Relaxed structures from a DFT study of Zr on La's site next to interstitial H in La2O3 (P-3m1)

They can include metastable forms and reference structures, such as a clean host or a free molecule. Learned potentials proposed many of the starting structures, and made any amorphous part.

A periodic cell (HLa47O72Zr, charge +2), relaxed in HSE06:
121
Lattice="0 13.5758 0 11.757 -6.7879 0 0 -6.7879 -12.2783" pbc="T T T"
O 11.637 -11.429 -11.398
O 5.888 -7.911 -11.376
O 3.959 -4.517 -11.414
O 7.852 -4.458 -11.354
O 1.955 -1.158 -11.387
O 5.889 -1.15 -11.404
O 0.009 2.249 -11.399
O 7.928 2.18 -11.416
O 3.897 2.264 -11.4
O 1.949 5.648 -11.395
O 9.795 -7.96 -11.3
Zr 9.769 1.42 -10.995
La 2.035 -5.646 -10.755
La 7.802 -9.073 -10.728
La 9.791 -5.651 -10.717
La 5.912 -5.632 -10.736
La 0.029 -2.302 -10.726
La 3.944 -2.264 -10.74
La 1.971 1.108 -10.742
La 5.856 1.112 -10.712
La 0.053 4.445 -10.707
La 3.916 4.523 -10.737
La 7.847 -2.178 -10.632
O 9.986 -0.543 -10.575
H 11.289 -0.069 -9.658
O 9.799 -10.657 -9.488
O 1.925 -3.463 -9.278
O 9.826 -3.361 -9.257
O 5.901 3.347 -9.271
O 3.887 -6.769 -9.225
O 7.836 -6.763 -9.202
O 5.922 -3.351 -9.233
O 0.01 0.01 -9.19
O 3.908 0.011 -9.226
O 1.908 3.426 -9.249
O 7.499 0.002 -9.096
O 0.308 6.839 -9.067
La 9.8 -7.814 -7.689
La 3.892 -4.527 -7.671
La 7.794 -4.51 -7.696
La 9.756 -1.175 -7.691
La 1.939 -1.104 -7.703
La 5.841 -1.113 -7.671
La 7.83 2.155 -7.73
La 0.029 2.292 -7.692
La 3.946 2.26 -7.659
La 5.922 5.656 -7.713
La 0.004 9.027 -7.664
La 2.033 5.647 -7.635
O 7.906 4.481 -7.151
O 11.709 -9.067 -7.112
O 9.794 -5.607 -7.059
O 5.851 -5.656 -7.046
O 3.854 -2.276 -7.033
O 7.828 -2.263 -7.032
O 5.84 1.15 -6.95
O 9.815 1.064 -7.036
O 1.985 1.154 -7.028
O 3.977 4.515 -7.026
O 0.007 4.558 -7.049
O 1.965 7.921 -6.972
O 9.804 -7.876 -5.279
O 7.813 -4.527 -5.257
O 1.919 -1.113 -5.267
O 7.861 2.231 -5.263
O 0.015 2.276 -5.26
O 5.938 5.654 -5.289
O 3.906 -4.511 -5.207
O 9.788 -1.174 -5.25
O 5.85 -1.137 -5.211
O 3.934 2.291 -5.171
O 11.741 2.26 -5.231
O 1.998 5.646 -5.213
La 7.865 4.483 -4.66
La 11.751 -9.063 -4.634
La 5.857 -5.661 -4.597
La 9.791 -5.603 -4.63
La 7.814 -2.259 -4.581
La 3.883 -2.241 -4.584
La 1.978 1.15 -4.585
La 5.901 1.123 -4.556
La 9.79 1.07 -4.587
La 0.01 4.537 -4.593
La 3.974 4.559 -4.566
La 1.954 7.915 -4.558
O 3.889 -0.008 -3.055
O 7.871 -0.046 -3.083
O 11.727 -0.035 -3.072
O 9.777 3.495 -3.052
O 3.975 6.774 -3.099
O 11.711 -6.76 -3.021
O 9.799 -3.457 -3.041
O 5.911 -3.411 -3.033
O 1.912 3.384 -3.022
O 6.017 3.475 -3.019
O 7.902 6.805 -3.028
O 1.871 10.242 -3.038
La 9.814 5.7 -1.746
La 7.807 -4.527 -1.609
La 0.017 2.256 -1.598
La 3.934 2.263 -1.561
La 1.938 -1.135 -1.533
La 5.883 -1.125 -1.546
La 9.792 -1.14 -1.519
La 7.868 2.348 -1.498
La 11.752 2.281 -1.544
La 1.958 5.63 -1.55
La 5.933 5.656 -1.529
La 3.929 9.05 -1.545
O 3.915 -2.256 -0.894
O 7.834 -2.284 -0.852
O 1.975 1.15 -0.887
O 9.791 1.125 -0.875
O 5.921 1.152 -0.91
O 3.939 4.529 -0.914
O 1.951 7.909 -0.927
O 5.879 7.925 -0.888
O 9.779 -5.667 -0.775
O 11.752 -2.297 -0.844
O 11.643 4.566 -0.794
O 8.011 4.643 -0.727

A periodic cell (HLa47O72Zr), relaxed in HSE06:
121
Lattice="0 13.5758 0 11.757 -6.7879 0 0 -6.7879 -12.2783" pbc="T T T"
H 5.732 -3.479 -12.148
O 3.519 -4.762 -11.567
O 0.314 -4.723 -11.533
O 1.942 6.033 -11.522
O 0.018 2.304 -11.399
O 3.905 2.322 -11.404
O 9.852 -7.957 -11.339
O 5.841 -7.898 -11.253
O 7.876 -4.61 -11.292
O 1.964 -1.167 -11.322
O 5.809 -1.059 -11.302
O 7.88 2.245 -11.329
O 9.814 -1.123 -11.223
La 3.942 -2.427 -10.863
La 5.759 -5.555 -10.841
La 0.046 -2.385 -10.77
La 0.07 4.576 -10.759
La 3.827 4.603 -10.768
La 7.841 -9.041 -10.704
La 9.855 -5.675 -10.715
La 7.752 -2.308 -10.739
La 1.976 1.131 -10.744
La 5.859 1.186 -10.713
La 9.893 1.158 -10.749
Zr 1.934 -5.659 -10.526
O 1.945 -3.842 -9.362
O 1.963 3.591 -9.353
O 9.993 -10.278 -9.313
O 3.501 -6.547 -9.325
O 5.699 -3.481 -9.298
O 0.359 7.016 -9.32
O 9.82 -3.456 -9.153
O 0.066 0.09 -9.17
O 5.886 3.364 -9.162
O 7.929 -6.882 -9.102
O 7.777 -0.017 -9.117
O 3.859 0.178 -9.127
La 5.833 -1.123 -7.752
La 9.835 -7.929 -7.723
La 7.833 -4.629 -7.728
La 3.888 -4.526 -7.682
La 11.711 -4.479 -7.686
La 9.685 -1.212 -7.722
La 1.962 -0.935 -7.665
La 7.845 2.165 -7.692
La 3.963 2.31 -7.67
La 5.993 5.578 -7.683
La 1.957 5.741 -7.682
La 0.025 9.048 -7.657
O 5.835 -5.732 -7.097
O 7.778 -2.35 -7.132
O 0.09 -2.242 -7.081
O 3.83 -2.231 -7.106
O 11.74 -2.201 -7.095
O 9.834 1.062 -7.083
O 7.896 4.434 -7.074
O 3.933 4.599 -7.066
O 9.815 -5.679 -7.031
O 5.864 1.121 -7.007
O 1.964 1.275 -7.015
O 1.956 7.981 -6.9
O 5.904 -1.186 -5.371
O 9.779 -7.965 -5.335
O 7.808 -4.586 -5.296
O 9.725 -1.176 -5.314
O 7.866 2.203 -5.25
O 5.945 5.615 -5.264
O 1.951 5.734 -5.286
O 3.959 -4.504 -5.225
O 11.733 -4.5 -5.201
O 1.955 -1.005 -5.211
O 11.711 2.279 -5.189
O 3.951 2.304 -5.144
La 11.753 -9.008 -4.608
La 5.868 -5.701 -4.596
La 9.779 -5.714 -4.597
La 7.813 -2.326 -4.623
La 3.92 -2.217 -4.629
La 5.899 1.039 -4.582
La 9.794 1.065 -4.592
La 7.875 4.463 -4.58
La 0.012 4.578 -4.624
La 3.879 4.609 -4.596
La 1.97 7.978 -4.559
La 1.962 1.24 -4.512
O 4.216 -0.205 -3.181
O 1.892 3.713 -3.22
O 11.486 -6.913 -3.135
O 7.843 -0.113 -3.095
O 11.679 -0.046 -3.076
O 3.944 6.803 -3.126
O 1.958 10.257 -3.092
O 5.923 -3.399 -3.032
O 9.74 -3.416 -3.023
O 5.969 3.405 -2.959
O 9.764 3.443 -3.01
O 7.884 6.766 -3.039
O 2.007 1.166 -1.935
La 11.748 -4.526 -1.654
La 1.971 -1.117 -1.65
La 5.884 -1.196 -1.568
La 4.029 2.304 -1.618
La 1.895 5.663 -1.583
La 3.932 9.054 -1.552
La 7.851 -4.54 -1.525
La 9.769 -1.147 -1.534
La 7.789 2.305 -1.463
La 11.72 2.293 -1.549
La 5.885 5.598 -1.477
La 9.815 5.672 -1.543
O 3.819 4.562 -0.966
O 3.869 -2.252 -0.864
O 11.734 -2.318 -0.864
O 5.88 1.018 -0.927
O 9.793 1.127 -0.881
O 1.947 7.935 -0.929
O 5.875 7.914 -0.88
O 0.042 11.337 -0.86
O 9.836 -5.633 -0.833
O 7.842 -2.284 -0.807
O 7.899 4.569 -0.804

A periodic cell (HLa47O72Zr, charge +2), relaxed in DD-r2SCAN (22.5% exact exchange):
121
Lattice="0 13.59 0 11.7693 -6.795 0 0 -6.795 -12.2225" pbc="T T T"
O 3.956 -4.533 -11.357
O 7.932 2.173 -11.364
O 11.637 -11.46 -11.335
O 5.891 -7.929 -11.319
O 7.858 -4.472 -11.297
O 1.955 -1.171 -11.328
O 5.896 -1.159 -11.345
O 0.007 2.241 -11.343
O 3.899 2.255 -11.345
O 1.945 5.646 -11.336
O 9.803 -7.982 -11.241
Zr 9.766 1.407 -10.944
La 7.807 -9.09 -10.67
La 2.031 -5.661 -10.703
La 9.798 -5.668 -10.663
La 5.914 -5.647 -10.681
La 0.026 -2.314 -10.667
La 3.947 -2.276 -10.683
La 1.969 1.098 -10.686
La 5.86 1.105 -10.663
La 0.048 4.438 -10.655
La 3.917 4.517 -10.681
La 7.862 -2.187 -10.585
O 9.989 -0.571 -10.582
H 11.294 -0.079 -9.641
O 9.8 -10.676 -9.437
O 3.891 -6.79 -9.179
O 7.841 -6.781 -9.166
O 1.926 -3.473 -9.231
O 5.915 -3.368 -9.184
O 9.834 -3.373 -9.217
O 0.008 -0.001 -9.155
O 3.917 -0.001 -9.182
O 5.9 3.342 -9.228
O 1.918 3.414 -9.201
O 7.547 -0.005 -9.059
O 0.277 6.826 -9.03
La 9.807 -7.836 -7.668
La 7.801 -4.523 -7.669
La 9.763 -1.175 -7.665
La 1.941 -1.119 -7.673
La 7.84 2.152 -7.698
La 0.025 2.283 -7.662
La 5.92 5.652 -7.684
La 3.896 -4.542 -7.645
La 5.846 -1.125 -7.64
La 3.945 2.251 -7.633
La 2.031 5.64 -7.606
La 0 9.028 -7.634
O 11.718 -9.085 -7.087
O 7.91 4.48 -7.125
O 5.859 -5.673 -7.019
O 9.8 -5.625 -7.035
O 3.861 -2.287 -7.004
O 7.835 -2.273 -7.007
O 1.982 1.141 -7.001
O 9.825 1.061 -6.999
O 3.975 4.508 -6.996
O 0.003 4.553 -7.023
O 1.961 7.916 -6.951
O 5.846 1.139 -6.928
O 9.812 -7.895 -5.257
O 5.937 5.649 -5.261
O 3.908 -4.529 -5.183
O 7.821 -4.539 -5.228
O 9.794 -1.179 -5.222
O 1.919 -1.128 -5.238
O 5.857 -1.146 -5.184
O 7.865 2.229 -5.233
O 0.01 2.268 -5.231
O 11.754 2.256 -5.2
O 1.996 5.641 -5.186
O 3.933 2.279 -5.147
La 11.759 -9.079 -4.606
La 5.862 -5.678 -4.573
La 9.798 -5.624 -4.606
La 3.889 -2.257 -4.556
La 7.823 -2.269 -4.558
La 1.975 1.137 -4.56
La 9.798 1.07 -4.556
La 0.004 4.533 -4.569
La 7.87 4.485 -4.633
La 5.904 1.118 -4.531
La 3.972 4.548 -4.538
La 1.955 7.913 -4.534
O 7.874 -0.044 -3.06
O 11.739 -0.043 -3.051
O 3.971 6.772 -3.077
O 11.721 -6.781 -3.012
O 9.807 -3.457 -3.029
O 5.906 -3.419 -3.023
O 3.89 -0.019 -3.037
O 1.918 3.38 -3.012
O 6.006 3.461 -3.009
O 9.788 3.48 -3.04
O 7.904 6.798 -3.023
O 1.884 10.236 -3.022
La 9.824 5.699 -1.717
La 7.808 -4.536 -1.611
La 0.014 2.251 -1.596
La 3.936 2.258 -1.562
La 9.8 -1.154 -1.516
La 1.94 -1.146 -1.532
La 5.884 -1.134 -1.544
La 7.873 2.332 -1.499
La 11.76 2.268 -1.546
La 1.959 5.628 -1.548
La 5.934 5.652 -1.529
La 3.925 9.05 -1.547
O 3.915 -2.267 -0.891
O 7.838 -2.296 -0.852
O 1.97 1.143 -0.887
O 5.922 1.144 -0.908
O 9.799 1.114 -0.873
O 3.942 4.525 -0.912
O 1.949 7.906 -0.924
O 5.884 7.924 -0.891
O 9.782 -5.67 -0.78
O 11.763 -2.313 -0.84
O 11.658 4.557 -0.798
O 8.012 4.635 -0.734

A periodic cell (HLa47O72Zr), relaxed in DD-r2SCAN (22.5% exact exchange):
121
Lattice="0 13.59 0 11.7693 -6.795 0 0 -6.795 -12.2225" pbc="T T T"
H 5.738 -3.483 -12.079
O 3.523 -4.769 -11.494
O 0.32 -4.731 -11.462
O 1.946 6.039 -11.449
O 9.862 -7.963 -11.276
O 1.97 -1.173 -11.262
O 0.024 2.305 -11.336
O 3.911 2.322 -11.341
O 7.89 2.254 -11.27
O 5.847 -7.902 -11.204
O 7.891 -4.609 -11.234
O 5.822 -1.058 -11.24
O 9.831 -1.12 -11.182
La 5.776 -5.563 -10.775
La 3.951 -2.422 -10.794
La 9.865 -5.678 -10.655
La 0.047 -2.38 -10.702
La 7.772 -2.304 -10.682
La 1.981 1.129 -10.684
La 5.87 1.187 -10.654
La 9.898 1.158 -10.685
La 0.065 4.577 -10.694
La 3.842 4.604 -10.7
La 7.848 -9.046 -10.644
Zr 1.939 -5.668 -10.481
O 9.983 -10.279 -9.252
O 3.517 -6.561 -9.268
O 1.951 -3.843 -9.3
O 1.968 3.565 -9.282
O 0.353 7.016 -9.262
O 5.729 -3.477 -9.23
O 7.917 -6.869 -9.078
O 9.845 -3.436 -9.13
O 7.813 -0.007 -9.096
O 0.065 0.064 -9.134
O 3.872 0.146 -9.092
O 5.878 3.386 -9.134
La 9.848 -7.936 -7.695
La 7.836 -4.62 -7.701
La 11.738 -4.484 -7.654
La 9.71 -1.202 -7.691
La 5.842 -1.126 -7.722
La 7.862 2.181 -7.665
La 5.989 5.596 -7.656
La 3.892 -4.534 -7.638
La 1.968 -0.955 -7.635
La 3.961 2.313 -7.638
La 1.962 5.744 -7.635
La 0.031 9.054 -7.614
O 5.846 -5.73 -7.058
O 7.798 -2.339 -7.102
O 3.844 -2.238 -7.066
O 11.756 -2.207 -7.055
O 7.899 4.453 -7.052
O 9.827 -5.678 -7.016
O 0.087 -2.247 -7.046
O 5.876 1.128 -6.992
O 9.846 1.071 -7.047
O 1.969 1.257 -6.986
O 3.939 4.6 -7.029
O 1.96 7.982 -6.854
O 9.793 -7.966 -5.307
O 7.821 -4.581 -5.269
O 5.912 -1.179 -5.338
O 9.744 -1.169 -5.279
O 3.963 -4.512 -5.182
O 11.753 -4.509 -5.178
O 1.96 -1.019 -5.179
O 7.875 2.217 -5.228
O 11.729 2.28 -5.151
O 5.949 5.627 -5.236
O 1.957 5.731 -5.236
O 3.953 2.302 -5.127
La 11.765 -9.02 -4.577
La 5.883 -5.703 -4.562
La 9.793 -5.712 -4.577
La 7.827 -2.32 -4.597
La 3.931 -2.222 -4.595
La 5.907 1.053 -4.559
La 9.803 1.076 -4.557
La 7.881 4.478 -4.555
La 0.008 4.577 -4.589
La 3.896 4.603 -4.56
La 1.969 1.228 -4.479
La 1.972 7.979 -4.515
O 4.198 -0.183 -3.159
O 1.901 3.683 -3.184
O 11.521 -6.907 -3.116
O 7.853 -0.088 -3.074
O 3.958 6.803 -3.09
O 1.963 10.257 -3.065
O 5.928 -3.397 -3.021
O 9.759 -3.41 -3.021
O 11.699 -0.042 -3.05
O 5.966 3.411 -2.967
O 9.78 3.444 -3.001
O 7.89 6.782 -3.028
O 2.01 1.162 -1.88
La 5.89 -1.191 -1.554
La 1.976 -1.119 -1.638
La 0.001 2.263 -1.643
La 4.026 2.302 -1.608
La 1.903 5.665 -1.57
La 7.862 -4.541 -1.519
La 9.786 -1.145 -1.525
La 7.802 2.303 -1.461
La 11.739 2.294 -1.543
La 5.889 5.609 -1.472
La 9.828 5.681 -1.53
La 3.938 9.064 -1.545
O 3.827 4.566 -0.955
O 3.878 -2.254 -0.854
O 11.747 -2.32 -0.852
O 5.889 1.023 -0.921
O 9.805 1.131 -0.876
O 1.954 7.941 -0.921
O 5.887 7.926 -0.875
O 0.043 11.348 -0.852
O 9.847 -5.633 -0.829
O 7.852 -2.282 -0.807
O 7.909 4.575 -0.809

A periodic cell (HLa47O72Zr, charge +2), relaxed in r2SCAN:
121
Lattice="0 13.632 0 11.8057 -6.816 0 0 -6.816 -12.2535" pbc="T T T"
O 11.677 -11.494 -11.364
O 3.969 -4.546 -11.387
O 1.961 -1.175 -11.356
O 5.916 -1.163 -11.373
O 0.008 2.245 -11.373
O 7.952 2.181 -11.393
O 3.911 2.263 -11.375
O 1.951 5.663 -11.364
O 5.909 -7.954 -11.348
O 9.834 -8.005 -11.27
O 7.882 -4.486 -11.327
Zr 9.796 1.413 -10.971
La 7.832 -9.118 -10.695
La 2.037 -5.679 -10.729
La 5.932 -5.665 -10.707
La 9.828 -5.685 -10.688
La 0.025 -2.322 -10.692
La 3.96 -2.283 -10.708
La 1.976 1.101 -10.712
La 5.877 1.109 -10.689
La 0.049 4.449 -10.681
La 3.93 4.531 -10.706
La 7.887 -2.197 -10.611
O 10.018 -0.576 -10.611
H 11.322 -0.08 -9.67
O 9.83 -10.701 -9.459
O 1.933 -3.485 -9.255
O 5.918 3.351 -9.252
O 3.902 -6.809 -9.204
O 7.864 -6.8 -9.189
O 5.933 -3.38 -9.207
O 9.865 -3.386 -9.243
O 0.01 0.001 -9.176
O 3.93 0 -9.207
O 1.924 3.423 -9.225
O 7.57 -0.001 -9.078
O 0.274 6.847 -9.05
La 9.837 -7.863 -7.69
La 3.908 -4.556 -7.666
La 7.825 -4.537 -7.69
La 9.795 -1.178 -7.686
La 1.947 -1.122 -7.694
La 5.865 -1.128 -7.661
La 7.864 2.159 -7.72
La 0.025 2.288 -7.682
La 3.957 2.259 -7.654
La 5.939 5.67 -7.705
La -0.001 9.056 -7.655
La 2.036 5.657 -7.628
O 11.756 -9.114 -7.104
O 9.83 -5.643 -7.053
O 7.933 4.493 -7.142
O 5.875 -5.69 -7.036
O 3.873 -2.293 -7.022
O 7.86 -2.281 -7.025
O 1.989 1.144 -7.018
O 9.855 1.065 -7.016
O 3.988 4.524 -7.015
O 0.003 4.564 -7.04
O 1.967 7.94 -6.969
O 5.864 1.143 -6.944
O 9.842 -7.92 -5.272
O 1.925 -1.131 -5.251
O 5.957 5.667 -5.274
O 7.844 -4.554 -5.24
O 3.919 -4.542 -5.196
O 9.825 -1.183 -5.237
O 5.875 -1.15 -5.197
O 7.889 2.236 -5.245
O 0.011 2.273 -5.242
O 3.946 2.288 -5.158
O 11.791 2.262 -5.213
O 2.001 5.658 -5.2
La 11.795 -9.107 -4.615
La 5.879 -5.696 -4.582
La 9.828 -5.642 -4.615
La 3.901 -2.263 -4.566
La 7.848 -2.275 -4.568
La 1.983 1.141 -4.569
La 9.828 1.073 -4.565
La 0.004 4.546 -4.579
La 7.895 4.499 -4.643
La 5.923 1.121 -4.54
La 3.984 4.564 -4.548
La 1.961 7.936 -4.544
O 7.9 -0.046 -3.071
O 11.774 -0.045 -3.06
O 3.984 6.792 -3.09
O 11.756 -6.803 -3.017
O 9.838 -3.465 -3.037
O 5.924 -3.429 -3.029
O 3.902 -0.02 -3.047
O 1.924 3.391 -3.018
O 6.028 3.474 -3.014
O 9.818 3.492 -3.047
O 7.93 6.817 -3.028
O 1.889 10.269 -3.029
La 9.855 5.718 -1.719
La 7.831 -4.549 -1.618
La 0.015 2.258 -1.602
La 3.948 2.265 -1.568
La 11.797 2.275 -1.552
La 1.965 5.644 -1.553
La 3.937 9.079 -1.553
La 9.831 -1.158 -1.522
La 1.945 -1.15 -1.538
La 5.902 -1.138 -1.55
La 7.898 2.341 -1.506
La 5.954 5.669 -1.535
O 3.927 -2.274 -0.894
O 7.862 -2.302 -0.854
O 1.977 1.146 -0.891
O 5.941 1.147 -0.912
O 9.829 1.118 -0.876
O 3.955 4.54 -0.914
O 1.956 7.929 -0.928
O 5.9 7.948 -0.895
O 9.812 -5.685 -0.786
O 11.799 -2.32 -0.841
O 11.695 4.57 -0.799
O 8.037 4.648 -0.735

A periodic cell (HLa47O72Zr), relaxed in r2SCAN:
121
Lattice="0 13.632 0 11.8057 -6.816 0 0 -6.816 -12.2535" pbc="T T T"
H 5.757 -3.493 -12.107
O 3.536 -4.782 -11.527
O 0.319 -4.744 -11.494
O 1.953 6.055 -11.48
O 0.024 2.312 -11.367
O 3.923 2.33 -11.371
O 9.893 -7.988 -11.304
O 7.915 -4.624 -11.263
O 1.975 -1.175 -11.29
O 5.839 -1.061 -11.268
O 7.914 2.26 -11.299
O 5.866 -7.927 -11.23
O 9.86 -1.124 -11.207
La 5.793 -5.58 -10.802
La 3.963 -2.43 -10.821
La 7.874 -9.076 -10.669
La 9.896 -5.696 -10.681
La 0.047 -2.388 -10.728
La 7.795 -2.313 -10.707
La 1.987 1.135 -10.71
La 5.888 1.191 -10.68
La 9.929 1.162 -10.711
La 0.066 4.591 -10.719
La 3.853 4.618 -10.726
Zr 1.945 -5.685 -10.508
O 10.017 -10.313 -9.279
O 3.531 -6.581 -9.289
O 1.957 -3.851 -9.323
O 5.745 -3.489 -9.256
O 1.974 3.577 -9.312
O 0.353 7.038 -9.283
O 9.875 -3.452 -9.15
O 0.064 0.07 -9.156
O 5.896 3.392 -9.156
O 7.943 -6.89 -9.097
O 7.834 -0.006 -9.115
O 3.884 0.151 -9.114
La 9.878 -7.96 -7.716
La 7.861 -4.636 -7.722
La 3.905 -4.547 -7.659
La 11.772 -4.499 -7.676
La 9.741 -1.206 -7.714
La 5.86 -1.129 -7.744
La 1.974 -0.958 -7.659
La 7.886 2.186 -7.686
La 3.975 2.319 -7.66
La 6.007 5.614 -7.679
La 1.968 5.764 -7.657
La 0.031 9.082 -7.635
O 5.864 -5.748 -7.074
O 0.087 -2.254 -7.065
O 7.822 -2.348 -7.121
O 3.856 -2.244 -7.084
O 11.794 -2.214 -7.074
O 9.876 1.074 -7.063
O 7.924 4.465 -7.072
O 9.857 -5.697 -7.031
O 5.894 1.13 -7.007
O 1.975 1.263 -7.004
O 3.95 4.614 -7.048
O 1.967 8.009 -6.87
O 5.931 -1.184 -5.352
O 9.823 -7.992 -5.32
O 7.845 -4.596 -5.281
O 9.774 -1.174 -5.294
O 5.968 5.643 -5.251
O 1.963 5.751 -5.251
O 3.977 -4.524 -5.194
O 11.788 -4.523 -5.189
O 1.966 -1.02 -5.195
O 7.899 2.223 -5.24
O 11.764 2.288 -5.162
O 3.967 2.31 -5.14
La 11.803 -9.047 -4.587
La 5.9 -5.722 -4.572
La 9.823 -5.731 -4.586
La 7.852 -2.328 -4.608
La 3.942 -2.228 -4.606
La 5.926 1.055 -4.568
La 9.833 1.078 -4.567
La 7.905 4.491 -4.566
La 0.009 4.591 -4.599
La 3.907 4.619 -4.571
La 1.976 1.233 -4.494
La 1.979 8.006 -4.523
O 4.212 -0.184 -3.169
O 1.909 3.697 -3.195
O 11.555 -6.93 -3.124
O 7.877 -0.093 -3.083
O 11.734 -0.045 -3.057
O 3.971 6.823 -3.101
O 1.969 10.291 -3.074
O 5.947 -3.405 -3.024
O 9.786 -3.419 -3.025
O 5.988 3.425 -2.97
O 9.807 3.457 -3.005
O 7.915 6.799 -3.036
O 2.017 1.167 -1.883
La 5.91 -1.196 -1.56
La 1.981 -1.123 -1.642
La -0.001 2.27 -1.649
La 4.04 2.311 -1.614
La 1.908 5.684 -1.576
La 3.951 9.094 -1.552
La 7.886 -4.555 -1.525
La 9.816 -1.149 -1.531
La 7.827 2.312 -1.467
La 11.775 2.302 -1.549
La 5.908 5.627 -1.478
La 9.858 5.697 -1.536
O 3.839 4.582 -0.956
O 3.89 -2.261 -0.857
O 11.784 -2.327 -0.855
O 5.909 1.026 -0.924
O 9.835 1.134 -0.88
O 1.96 7.967 -0.925
O 5.905 7.95 -0.878
O 0.043 11.382 -0.854
O 9.876 -5.652 -0.831
O 7.877 -2.289 -0.806
O 7.934 4.589 -0.808
